Computed values

crystal	case	method	remark	In 1s binding energy shift in the initial-state approximation, relative to the In mean in the pristine film [eV]	In 1s binding energy shift without final-state effects, relative to the same atom in the absence of the defect [eV]
amorphous InGaZnO4 (cooled at 270 K/ps)	In atom (bonded to 5 O; to 6 O without the defect; 2.37 Å from the defect) at an O vacancy (charge +2; the missing O was bonded to 1 In, 1 Ga and 2 Zn; nearest metals In at 2.4 Å, Zn at 2.4 Å, Ga at 2.6 Å, Zn at 3.0 Å and Zn at 3.2 Å)	r²SCAN	not checked against measurements; a learned potential made the glass; without the cell's charged background, about 0.2 eV higher per unit of positive charge; with the core hole its sign may differ	-0.53	0.40
amorphous 3:1:2 indium-gallium-zinc oxide	In atom (bonded to 6 O; 3.39 Å from the defect) at interstitial H (charge -1; as H on metal; nearest metals In at 1.8 Å, In at 2.0 Å, In at 2.8 Å, In at 3.0 Å and In at 3.4 Å)	r²SCAN	not checked against measurements; a learned potential made the glass; usually not the lowest form at this charge; includes a lasting rearrangement of the glass; without the cell's charged background, about 0.2 eV higher per unit of positive charge; with the core hole its sign may differ	-0.09	0.03